DFT results

gaseous NbF2Cl⁻, quartet, anion of: chlorodifluoroniobium by r2SCAN-D4//ωB97X-D3(BJ) (remark: a ground state's spin is unsure) -> electronic energy of the doublet relative to the quartet 0.17 eV
m-HfO₂(001) between two TaN(001) contacts, N atom (bonded to 1 Hf at 2.20 Å and 5 Ta at 2.25 to 2.40 Å; in the electrode's outer plane) in a stack by LAK ΔSCF on r2SCAN geometries (remark: atoms' shifts narrowly missed their lab check; one small model of the interface; the stack has a lower, rebuilt form) -> core-level N 1s binding energy (from the Fermi level, calibrated to one measured line) 397.88 eV, core-level N 1s binding-energy shift (relative to the mean line inside the electrode) 0.24 eV
Cl⁻ + SiCl(OH)⁺ ion-pair channel of gas-phase SiCl₂(OH) under electron impact by r2SCAN-D4//ωB97X-D3(BJ) (remark: not checked against measurements) -> thermochemical threshold energy at 0 K 8.58 eV
amorphous InGaZnO₄ cooled from the melt at 270 K/ps, O atom (bonded to 3 In and 1 Ga; 2.74 Å from the defect) at an O vacancy holding one H (charge -1; as H on metal; the missing O was bonded to 2 In and 2 Zn; nearest metals Zn at 1.9 Å, In at 2.0 Å, In at 2.5 Å, Zn at 2.8 Å and In at 3.5 Å) by HSE06 on r2SCAN geometries (remark: such values missed their lab check; a learned potential made the glass; metals trap two of the electrons, and in HSE06 such forms are almost never as stable as charge +1; includes a lasting rearrangement of the glass) -> quadrupole coupling C_Q of ¹⁷O -3.46 MHz
4H-SiC [P6₃mc], oxygen interstitial defect next to an oxygen interstitial defect (Oᵢ–Oᵢ), 4H polytype, charge -2, atom: Si with 2 O at 1.63 to 1.77 Å and 3 C at 1.88 to 2.00 Å, 1.6 Å from the defect by r2SCAN -> Bader charge of Si (ground state) 2.89 e, change in the Bader charge of Si (from the perfect crystal) 0.16 e
SiClCH₃* ⟶ SiCH₃* + Cl* at the Si-terminated (011) facet of RhSi (MnP structure type, lattice constants b < a < c) by RPBE//rev-vdW-DF2 (remark: not checked against measurements) -> reaction energy (each species adsorbed separately) -0.26 eV
bare C54-TiSi₂(001) surface relative to amorphous HfO₂ (OH density 6.7 nm⁻²), initial uptake of tetrakis(dimethylamido)hafnium after the inhibitor butylphosphonic acid (100 Pa; a layer with a one-molecule gap in each cell wherever it stays), precursor pressure of 10 Pa by transition-state theory on optB88-vdW//r2SCAN+rVV10 (no better than guessing on published processes) (remark: r2SCAN+rVV10 missed its lab check on sticking probabilities; first steps on ideal surfaces, not a film's selectivity; one patch of a glass that a learned potential made; the slab has a lower form; this approach missed its lab check on selectivity; uptake on HfO2 may be too high; uptake on TiSi2(001) is rough) -> log10 of the uptake rate on TiSi2(001) over that on HfO2 (150 °C) -2.5, log10 of the uptake rate on TiSi2(001) over that on HfO2 (250 °C) -3.8
gaseous Ta(NH2), name: amidotantalum by B2GP-PLYP-D3(BJ)//ωB97X-D3(BJ) (remark: not checked against measurements; spin-contaminated; a ground state's spin is unsure) -> adiabatic ionization energy 6.88 eV